Computed values

GeMoO$_4$ (Pc) by r2SCAN → ΔH$_f$ -1.95 eV atom⁻¹
Be$_3$BaO$_4$ (P-62c) by r2SCAN → ΔH$_f$ -2.94 eV atom⁻¹
Y$_9$C (P6$_3$/mcm) by r2SCAN → magnetic moment 0.69 μB/atom
VAlGaO$_4$ (Imma) by r2SCAN+U → density 5.03 g/cc
InAgI$_2$ (P-42$_1$m) by r2SCAN+rVV10 → magnetic moment 0.00 μB/atom
Co$_5$SiP$_2$ (P4/nmm) by r2SCAN+rVV10 (remark: the magnetic order is undecided) → largest atomic magnetic moment 0.41 μB, saturation magnetisation μ_0M_s 0.01 T, magnitude of the spin polarisation of the Fermi-level density of states 2 %, min(E$_{non}$-FM) − E$_{FM}$ -2 meV per magnetic atom
Cu$_2$Rb$_3$Cl$_9$ (R-3c) by r2SCAN → largest atomic magnetic moment 0.81 μB, saturation magnetisation μ_0M_s 0.00 T, min(E$_{non}$-FM) − E$_{FM}$ -20 meV per magnetic atom
CuSbTeSe (P3m1) by r2SCAN+rVV10 → magnetic moment 0.00 μB/atom
Nb$_2$AlO$_6$ (P4$_2$/mnm) by PBEsol → shear modulus 116 GPa, elastic modulus 299 GPa
SnBeN$_2$ (Pna2$_1$) by r2SCAN+rVV10 → ΔH$_f$ -0.53 eV atom⁻¹
MoTiN$_2$ (P6$_3$/mmc) by r2SCAN → magnetic moment 0.00 μB/atom
GaNbO3 (P21/c) by r2SCAN → computed minimum direct band gap 0.39 eV